Simulation summary

At the r2SCAN+rVV10 level, SF4 on an a-Al2O3 surface with an OH density of 7.2 nm⁻² (coverage 0.90 per nm², reacted: split into SOF2 (with O from the surface, unbound), HF (with H from the surface, unbound) and F (on Al), 2 S-F bonds opened) (remark: not checked against measurements; one small patch, and a learned potential made the glass; the surface is metastable, as it has a lower form; other products may be lower) shows an adsorption energy of the reacted state relative to the gas-phase molecule (negative if exothermic) of -2.91 eV.
According to optB88-vdW//r2SCAN+rVV10, the reaction Mo(cht)(CO)3 → Mo(cht)(CO)2* + CO* (Mo(cht)(CO)3 = tricarbonyl(cycloheptatriene)molybdenum) at a full inhibitor layer of butylphosphonic acid (bound by BuPO3H2 → PC4H10O3* + ½ H2; 5.9 per nm²) on bare (110) face of molybdenum (supercell area of 1.54 nm²) (remark: not checked against measurements; a structure isn't fully relaxed; a surface atom is drawn up, over an unknown barrier; from a constrained structure, not a true saddle) has a TS energy relative to separated reactants of 5.18 eV, a ΔE‡ (from the adsorbed state) of 5.81 eV and an inhibitor-induced shift in transition-state energy (inhibited minus uninhibited surface, each at its best site) of 9.82 eV.
According to HSE06 hybrid DFT, a native Ge interstitial in zinc-blende Si0.5Ge0.5 (an ordered alloy, charge +1, spin 1/2, about Cs symmetry, nucleus: Ge with 4 Si at 2.40 to 2.43 Å, 3.18 Å from the atom with the most spin, mean of 2 alike) (remark: this charge is never the stable one; the isotropic part lacks core polarization) has a germanium-73 hyperfine tensor eigenvalue closest to zero of -13.5 MHz, a germanium-73 hyperfine tensor eigenvalue with the middle absolute value of -13.8 MHz and a germanium-73 hyperfine interaction along the principal axis of strongest coupling of -15.5 MHz.
At the harmonic transition-state theory on rev-vdW-DF2 level, the reaction RuO(dmpd)* → Ru(dmpd)* + O* on Ru(0001) (dmpd: 2,4-dimethylpentadienyl) (remark: this method missed its lab check on barriers; the barrier may be far too high, as the path may not begin at the reactant's lowest pose) shows a decadic logarithm of the forward rate coefficient in s⁻¹ at 200 °C of 8.6, a decadic logarithm of the forward rate coefficient in s⁻¹ at 300 °C of 9.3, a decadic logarithm of the forward rate coefficient in s⁻¹ at 400 °C of 9.8 and a 300 °C reverse rate constant per site at unit coverages, log10(k/s⁻¹) of 7.5.
At the PBE0-D3(BJ)//ωB97X-D3(BJ) level, the gas-phase dissociation Ru(allyl)(CO) → Ru(CO) + allyl (remark: not checked against measurements) shows a ΔE_diss(0 K) of 2.81 eV.
At the r2SCAN + Boltzmann transport with a constant relaxation time level, NbS3-HP (space group P21/m) (r2SCAN structure, axes b < a < c) (remark: this method missed its lab check on Hall coefficients for a constant mean free path; without dispersion, so weakly bound layers or chains may lie too far apart; a component's sign depends on the scattering that is assumed; so anisotropic that a polycrystal's value can lie far from the mean; numerically unsure, as it hardly conducts in one direction) shows an ordinary R_H at 295 K (low-field limit, directional average, negative if electron-like) of -32.1 ×10⁻¹⁰ m³/C.
At the r2SCAN+rVV10 level, a 2-atom Mg cluster on Cu(111) (lowest form found, unreacted with the surface) (remark: this method missed its lab check) shows an E_b/n relative to isolated adatoms (positive = attractive) of -0.09 eV, a dissociation energy for loss of one atom as an isolated adatom of -0.17 eV, an energy per atom relative to the bulk metal of -0.15 eV and an average binding energy per atom of the supported cluster, free-atom reference (positive = bound) of 1.97 eV.
At the rev-vdW-DF2//r2SCAN+rVV10 level, the Al(100) surface carrying 18.9 adsorbed chlorine atoms per nm², with no termination before adsorption (cell area 1.27 nm²) (remark: a rebuilt layer, which a real surface needn't reach; r2SCAN+rVV10 missed its lab check on level shifts) shows a work function of 5.56 eV and a change in work function from the unmodified surface of 1.12 eV.